{"compound": "clean Ru(0001)", "system": "phenylphosphonic acid adsorbed, 1.01 nm² cell", "method": "r²SCAN+rVV10", "shortest distance from the molecule's C to the surface's Ru [Å]": 2.13, "shortest distance from the molecule's O to the surface's Ru [Å]": 2.17, "elongation of the molecule's most stretched C-C bond on adsorption [%]": 5, "net Bader charge of the adsorbed molecule [e]": -0.63}